Calculated properties

compound  space group  system  functional  remark  result
Na2Cu2ZrS4 (sodium copper zirconium sulfide)  C2/m, No. 12  (010) surface plane, film 5.5 angstroms in thickness  DFT (PBEsol)  -  EA 3.3 eV
K3LaF6  C2/m  (010) surface, 6.7 Å film  HISS+SOC  doubtful: it includes the strain energy of another functional's geometry  E_surf 0.2 J m-2
Ti2Cr2CuTe8 (titanium chromium copper telluride)  Imm2, No. 44  -  DFT (PBEsol)  -  E_form -0.4 eV atom⁻¹
intermetallic FePd2Cu  P4/mmm, No. 123  neutral O interstitial (O(i)), simulation box of 32 atoms  HISS  -  near-Fermi-level density of states (DOS, window half-width ≈ 0.4 eV) 0.251 states/eV per atom; spin polarization P close to the Fermi level -24.52 %; net spin magnetic moment per cell 30.86 μ_B; maximum local spin moment 3.501 μ_B
Ga3Al4N7 (gallium aluminum nitride)  C2/m, No. 12  Al-site Hg (Hg(Al)) (site 2 of 2), on 1 of 16 sublattice sites  r2SCAN+rVV10  -  energy of substitution 8.6 eV
ordered Mg0.5Zn0.5Se  P-6m2, No. 187  -  DFT (r2SCAN)  -  volume per atom 24 A^3/atom
Cu6InO8Cl  Fm-3m  neutral In interstitial, 32-atom cell, from the pure elements  PET-OMAD-S (machine-learned potential)  -  formation energy E_f 0.0 eV
YScSb2 (yttrium scandium antimonide)  P-3m1, No. 164  neutral vacant Sc site (Va(Sc)), 36-atom host supercell, chemical potentials taken from the elemental phases  DFT (r2SCAN)  -  formation energy E_f 4.5 eV
AuBaSbTe3  P21/m, No. 11  (010) surface plane, film 6.7 angstroms in thickness  DFT (r2SCAN)  -  mean NN distance 2.849 angstrom; slab thickness d between the centres of the outermost atoms 5.205 angstrom; shortest interatomic contact 2.652 angstrom
intermetallic Ni5AlIn2  Cmmm, No. 65  -  MACE-MPA-0 (machine-learned potential)  -  volume per atom 14 A^3/atom
Hg3Cd2S2Te3  R3m, No. 160  (11-20) surface plane, film 4.4 angstroms in thickness  DFT (PBEsol)  -  E_surf 0.2 J m-2
MgBeSn2As4 (magnesium beryllium tin arsenide)  I-4, No. 82  Mg-site Sr (Sr(Mg)), on 1 of 4 sublattice sites  DFT (PBEsol)  -  energy of substitution 0.5 eV